Formula	Space group	Method	Remark	Lowest ω_opt(Γ) (< 0 if imaginary) [cm^-1]
NiCr2TiO6	R3	DFT-PBEsol	-	203.3
Mg2YSbO6	R3	SevenNet-l3i5 (machine-learned potential)	-	164.2
ScGaO3	R-3c	SevenNet-l3i5 (machine-learned potential)	-	-243.3
Co4AgTi5	P4/mmm	DFT-r2SCAN	doubtful	62.77